1. hydrogen interstitial (H_i) in low-density amorphous InGaZnO4, density 5.24 g/cc, two H–Zn bonds (1.64 Å, 1.80 Å), first O neighbour of H at 2.69 Å, defect in the -1 charge state: r2SCAN (remark: a learned potential made the glass; this method's wavenumbers just missed their lab check) highest harmonic wavenumber of H 1422 cm-1, Bader charge of H -0.43 e
2. F⁻ production by DEA to gas-phase ZrF3(NH2) with ZrF2(NH2) as the neutral fragment: PBE0-D3(BJ)//ωB97X-D3(BJ) (remark: not checked against measurements) thermochemical threshold energy at 0 K 3.30 eV
3. Al3Zr (zirconium trialuminide) [No. 221], aluminum-on-zirconium antisite defect: LAK + defect scattering theory (remark: not checked against measurements) residual resistivity in the dilute limit 13.2 μΩ cm per at.%
4. gas-phase dissociative electron attachment e⁻ + BMe2(PH3) → BMe2⁻ + PH3: B2GP-PLYP-D3(BJ)//ωB97X-D3(BJ) (remark: not checked against measurements) thermochemical threshold energy at 0 K 0.94 eV
5. gas-phase ion-pair formation e⁻ + TaCl3(OEt) → TaCl2(OEt)⁺ + Cl⁻ + e⁻: r2SCAN-D4//ωB97X-D3(BJ) (remark: not checked against measurements) thermochemical threshold energy at 0 K 7.52 eV
6. the asymmetric 34.3° tilt grain boundary about [110], (-6 6 5)/(1 -1 -3) in fcc Cu: PBEsol (remark: not checked against measurements; may depend on the cell's size) grain boundary energy 0.82 J/m²
7. RuSi (ruthenium monosilicide) [No. 221], boron hopping between interstitial positions: r2SCAN (remark: not checked against measurements) migration barrier for diffusion in three dimensions (without zero-point energy) 1.63 eV, migration barrier for diffusion in three dimensions (with zero-point energy) 1.59 eV
8. sapphire (aluminum(III) oxide), calcium substituting for aluminum, lowest formation energy configuration for each q: DD-r2SCAN (remark: not checked against measurements) relaxation volume (charge +1, Fermi level at the valence band top) 13.3 Å³, relaxation volume (charge +1, Fermi level at the conduction band bottom) 21.3 Å³
9. amorphous oxide with a metal composition of In:Ga:Zn = 1:4:1, Ga atom (bonded to 5 O at 1.91 to 2.12 Å), pristine, quenched model 2: LAK on r2SCAN geometries (remark: such values missed their lab check; a learned potential made the glass) quadrupole coupling C_Q of ⁷¹Ga 8.0 MHz
10. zinc-blende GaAs [F-43m], Sr on Ga's site, charge -1, Sr relaxed off the site, no free-carrier scattering, 1e20 defects/cm³: PBEsol (partly with r2SCAN force constants) + T-matrix and Boltzmann transport (remark: the same calculation in r2SCAN missed its lab check on dopants that give free carriers; the defect's scattering is probably a little low; from a small supercell, whose images affect the defect strongly; rough, as an atom is too loosely held to be harmonic) lattice thermal conductivity at 200 K 17.8 W/(m K), lattice thermal conductivity at 400 K 10.9 W/(m K), lattice thermal conductivity at 600 K 7.98 W/(m K)
11. Zr substituting for one Mo atom at a depth of 4.4 Å in Mo(110): RPBE on rescaled rev-vdW-DF2 geometries (remark: the same calculation in rev-vdW-DF2 missed its lab check on pure metals) substitution energy (Zr taken from solid Zr, Mo returned to solid Mo) -0.20 eV
12. reaction Ti(NCO)4(g) → Ti(NCO)3(g) + NCO(g): r2SCAN-D4//ωB97X-D3(BJ) (remark: not checked against measurements) bond dissociation energy at 0 K 4.36 eV
13. the reaction CH2OH* → CH2* + OH* on Mo/N-terminated β-Mo2N(001): RPBE//rev-vdW-DF2 (remark: not checked against measurements; the program warned about an electronic state) reaction energy (each species adsorbed separately) -0.85 eV
14. gas-phase dissociation HfCp2Cl2 → HfCp2Cl + Cl: PBE0-D3(BJ)//ωB97X-D3(BJ) (remark: not checked against measurements) bond dissociation energy at 0 K 4.57 eV
15. gas-phase reaction Zr(SiH3)Cl3 → Zr(SiH3)Cl2 + Cl: a collision-limit estimate on ωB97M(2)//PBE0-D3(BJ) (remark: not checked against measurements) log10 of an upper bound on the high-pressure rate constant in s⁻¹ (200 °C) -37.2, log10 of an upper bound on the high-pressure rate constant in s⁻¹ (300 °C) -27.7, log10 of an upper bound on the high-pressure rate constant in s⁻¹ (400 °C) -20.9
16. amorphous gallium-zinc oxide (5:1 Ga:Zn), O atom (bonded to 3 Ga; 2.13 Å from the defect) at an O vacancy (charge +2; the missing O was bonded to 4 Ga; nearest metals Ga at 1.9 Å, Ga at 2.1 Å, Ga at 2.2 Å, Ga at 2.4 Å and Ga at 3.6 Å): LAK on r2SCAN geometries (remark: such values missed their lab check; a learned potential made the glass) quadrupole coupling C_Q of ¹⁷O 7.04 MHz
17. gaseous Ti(C5Me5)(OMe)2, name: dimethoxo(pentamethylcyclopentadienyl)titanium: ωB97X-D3(BJ) zero-point energy 8.381 eV
18. antiparallel (AP) bilayer with PtSe2 above HfS2 in the sliding transition from initial AbC AcB to final AbC BaC stacking, stacking notation starts at the bottom, capitals mark anions, common in-plane lattice imposed on the layers: rev-vdW-DF2 (remark: not checked against measurements) lattice constant 3.663 Å, change in the electrostatic potential step (vacuum above minus below) -98.2 mV, switchable 2D polarization (half the magnitude of the change in the vertical dipole per area) 0.435 pC/m
19. wz-AlN:Zn,Ti with 16.7% Zn and 16.7% Ti as percentages of all cation sites, (0001) growth plane, +2% biaxial strain, disorder represented by a single quasi-random Al32Zn8Ti8N48 supercell: r2SCAN (remark: not checked against measurements) lattice constant a 3.231 Å, lattice constant c 4.953 Å
20. the gas-phase dissociative ionization e⁻ + SiH3(NHtBu) → SiH2(NHtBu)⁺ + H + 2 e⁻: CCSD(T)//ωB97X-D3(BJ) (remark: not checked against measurements) thermochemical threshold energy at 0 K 10.01 eV
21. gas-phase dissociation In(CH2tBu)Cl2⁻ → InCl2⁻ + CH2tBu: ωB97M-V//ωB97X-D3(BJ) (remark: not checked against measurements) dissociation energy at 0 K 0.97 eV
22. ZrO2:Y (Pca2₁, 6.25% cation-site substitution, 1.56% of O sites vacant for charge balance), biaxially strained (+2%) (001) film, single Zr30Y2O63 SQS, coherent polarization reversal, O-crossing path through Pbcm (cation planes traversed): HSE06 on r2SCAN+rVV10 geometries calculated band gap (at the transition state) 4.47 eV
23. α-SnO [P4/nmm], interstitial B: DD-RSH-CAM (remark: a lower state may be missing; this method missed its lab check) highest stable charge 1 e, lowest stable charge 0.00 e
24. gas-phase DEA reaction CH2F2 + e⁻ → CH2F⁻ + F: CCSD(T)//ωB97X-D3(BJ) (remark: not checked against measurements) thermochemical threshold energy at 0 K 4.89 eV
25. perovskite SrTiO3 with 1 Hf for Ti in 4 formula units, (110) film at 0% biaxial strain, space group P1, pseudocubic axes a ≤ b: PBEsol on r2SCAN+rVV10 geometries (remark: not checked against measurements; for one orientation of the dopants) mean Born effective charge of Ti along a 6.58 e, mean Born effective charge of Ti along b 6.58 e, mean Born effective charge of Ti along c 6.48 e, mean Born effective charge of O along a -3.02 e, mean Born effective charge of O along b -3.02 e, mean Born effective charge of O along c -3.02 e
26. bare ruthenium(0001), reaction MoO2Cl2 → MoOCl2* + O* at a full inhibitor layer of butanethiol (bound by BuSH → C4H9S* + ½ H2; 5.7 per nm²), 1.57 nm² of surface per supercell: r2SCAN+rVV10 (remark: the inhibitors move aside, over an unknown barrier) Bader charge of the reacting Mo atom at the transition state 1.80 e, Bader charge of the reacting O atom at the transition state -0.97 e
27. CoSi2 (cobalt disilicide) [No. 225], freestanding 0.82-nm-thick (111)-oriented thin film, 8 atomic layers, symmetric Si termination, as-cut d12 = 1.53 Å to the subsurface Si layer, T = 300 K, I ∥ [1-21]: PBEsol on rescaled r2SCAN geometries (remark: not checked against measurements) ballistic conductance per width 6.94 G₀/nm, ballistic conductance per cross-sectional area 0.657 ×10¹⁵ S/m², ratio to the bulk's ballistic conductance per area 0.803, ratio to the bulk's conductivity (at the same constant relaxation time) 0.683
28. an isolated pair of neutral V and Rb atoms, lowest electronic state found, classical scattering by the repulsive part of the potential, by centre-of-mass energy: scalar-relativistic LDA (remark: not checked against measurements) momentum-transfer cross section (at 100 eV) 4.03 Å², momentum-transfer cross section (at 300 eV) 2.46 Å², momentum-transfer cross section (at 1000 eV) 1.28 Å², momentum-transfer cross section (at 3000 eV) 0.625 Å²
29. N replacing O, with added H, close to the interface of the a-SiO2/a-InGaZnO4 heterostructure, model no. 2, 1.8 Å into the a-SiO2 from interface 1: HSE06 (remark: one site in one model; shallow levels aren't counted; the passivant doesn't stay bonded at the defect) stable charge with the Fermi level at the VBM of amorphous InGaZnO4 3 e, stable charge with the Fermi level at the CBM of amorphous InGaZnO4 0.00 e
30. nitrided SiO2 film on the polar 4H-SiC surfaces, Si atom (bonded to 1 H at 1.77 Å and 4 C at 1.90 to 1.94 Å; bonded to the added H; 6.5 Å into the 4H-SiC from the interface at the C face (000-1) of 4H-SiC) at interstitial H (charge -1; 7.1 Å into the 4H-SiC from the interface at the C face (000-1) of 4H-SiC) in a stack: PBEsol ΔSCF on HSE06 geometries (remark: atoms' shifts narrowly missed their lab check; one small model of the interface; the frozen core made Si's shifts 12% too large in test molecules) core-level Si 2p binding-energy shift (relative to the mean line inside the 4H-SiC without the defect) -0.49 eV, initial-state part of the Si 2p shift (relative to the mean line inside the 4H-SiC without the defect) -0.43 eV, final-state (screening) part of the Si 2p shift (relative to the mean line inside the 4H-SiC without the defect) -0.06 eV
31. wurtzite AlN doped with 50% Sc on the cation sites, (0001) layer under equibiaxial strain of -1%, one Al24Sc24N48 special quasi-random cell, domain-wall-free polarity inversion through the h-BN-like layered structure: r2SCAN (remark: not checked against measurements) switching barrier 151.7 meV per formula unit, energy of the reversed state relative to the start, with the dopants left in place 2.6 meV per formula unit
32. hafnon (hafnium(IV) silicate), hydrogen–yttrium defect pair (H_i–Y_Hf), charge 0, C1 symmetry, atom: the defect's H, with 1 O and 1 Y as neighbours: r2SCAN bond angle O-H-Y 67 degrees, distance H···O (to the nearest acceptor that the O-H faces) 1.91 Å, distance O···O (to the nearest acceptor that the O-H faces) 2.88 Å, angle O-H···O (to the nearest acceptor that the O-H faces) 163 degrees